Computed values

Crystal, Case, Functional, Remark, W 4f7/2 core-electron binding energy (CEBE) from EF on a scale anchored to one measured line [eV], W 4f7/2 binding energy shift relative to the substrate peak [eV]
uncovered (110) face of tungsten, "surface W atom (bonded to 10 W, and to 3 C of the adsorbate; 0.1 Å above the adsorbate-free surface's top heavy atom) beside reacted PhSH (split into C6H5S (on W) and H (on W)), θ = 0.88 nm⁻²", PBEsol ΔSCF on r²SCAN+rVV10 geometries, "its lab check passed, but had no case like this; other products may be lower", 31.28, -0.12